Compound; Space group; Theory; Remark; top zone-centre optical mode [cm-1]
TlMgSbCl6; P312; DFT (r2SCAN); without LO-TO splitting; 280